First-principles data

formula & space group & system & theory & result \\
\hline
Ga2Mg5Bi & I4/mmm & (001) plane strained biaxially by +1.6% & r2SCAN+rVV10 & density of states within about 0.2 eV of the Fermi level 0.376 states/eV per atom \\
Ba3C & Cmme & - & HSE06 & density of states within about 0.2 eV of the Fermi level 1.136 states/eV per atom \\
Pd5Li2Sb & I4/mmm & in the unit cell of Pd5Cu2Sb & r2SCAN & density of states within about 0.2 eV of the Fermi level 0.368 states/eV per atom \\
Mo2CoAg & Pmm2 & - & optB88-vdW & density of states within about 0.2 eV of the Fermi level 0.896 states/eV per atom; mean Fermi velocity 3.119 10⁵ m/s \\